Calculated properties

| compound | space group | case | method | remark | result |
|---|---|---|---|---|---|
| wurtzite aluminum nitride | No. 186 | (Ti_Al + H_i) complex, μ_tot(q = +1) = 1 μB, μ_tot(q = 0) = 0 μB, q = 0 in a metastable atomic configuration | r2SCAN | one charge is never the lowest (negative U); a lower electronic state was found; such barriers missed their lab check, and real ones can be far lower | classical electron trapping barrier from configuration-coordinate potential energy curves, defect charge +1 before capture 0.02 eV; non-radiative electron-capture barrier by Marcus theory, starting from charge state +1 0.02 eV |
| anatase titanium dioxide | - | Y_Ti center, spin-polarized, total moment 2 μB at charge state +1 and 1 μB at charge state 0 | HISS | the same atoms are lower as another defect; the host also self-traps holes; such barriers missed their lab check, and real ones can be far lower | ΔE_b for hole capture, q = 0 (classical, from potential energy curves along the configuration coordinate) 0.01 eV; Marcus barrier for hole capture in charge state 0 0.01 eV |
| monoclinic HfO2 | P21/c | vacancy of O next to interstitial H, on the O site with 4 Hf neighbours at a mean 2.20 Å, net spin 1 μB at charge 0 and 0 μB at charge -1, in a metastable form at charge 0 | DD-r²SCAN | one charge is never the lowest (negative U); one vibration describes it poorly; such barriers missed their lab check, and real ones can be far lower | classical electron trapping barrier from configuration-coordinate potential energy curves, defect charge 0 before capture 0.00 eV; non-radiative electron-capture barrier by Marcus theory, starting from charge state 0 0.01 eV |
| α-gallium nitride | - | (Zn_Ga + Va_Ga) complex, μ_tot(q = -2) = 2 μB, μ_tot(q = -3) = 1 μB, q = -3 in a metastable atomic configuration | r2SCAN | the pair isn't bound at some charges; from an extrapolated curve; such barriers missed their lab check, and real ones can be far lower | classical electron trapping barrier from configuration-coordinate potential energy curves, defect charge -2 before capture 0.01 eV; ΔE_b for hole capture, q = -3 (classical, from potential energy curves along the configuration coordinate) 2.02 eV |
| zinc-blende gallium phosphide | No. 216 | Ga_i center, μ_tot(q = +2) = 1 μB, μ_tot(q = +1) = 0 μB, q = +1 in a metastable atomic configuration | HISS | such barriers missed their lab check, and real ones can be far lower | ΔE_b for hole capture, q = +1 (classical, from potential energy curves along the configuration coordinate) 0.77 eV; Marcus barrier for hole capture in charge state +1 0.94 eV |
| zinc-blende cadmium telluride | No. 216 | Ta_Cd center, spin-polarized, total moment 1 μB at charge state +2 and 2 μB at charge state +1 | HSE06 | such barriers missed their lab check, and real ones can be far lower | classical electron trapping barrier from configuration-coordinate potential energy curves, defect charge +2 before capture 0.57 eV; non-radiative electron-capture barrier by Marcus theory, starting from charge state +2 0.61 eV; ΔE_b for hole capture, q = +1 (classical, from potential energy curves along the configuration coordinate) 0.07 eV; Marcus barrier for hole capture in charge state +1 0.06 eV |
| IGZO | No. 10 | (N_O + Sn_In) complex, ordered cations, In site: 6 O, ⟨d⟩ = 2.19 Å, O site: 1 Ga + 3 In, ⟨d⟩ = 2.15 Å, M = 1 μB (q = +3) and 2 μB (q = +2), metastable state for q = +2 | DD-r²SCAN | it has rearranged away from the named sites; one charge is never the lowest (negative U); the pair isn't bound at some charges; one vibration describes it poorly; from an extrapolated curve; such barriers missed their lab check, and real ones can be far lower | classical electron trapping barrier from configuration-coordinate potential energy curves, defect charge +3 before capture 0.07 eV; non-radiative electron-capture barrier by Marcus theory, starting from charge state +3 0.06 eV; Marcus barrier for hole capture in charge state +2 0.72 eV |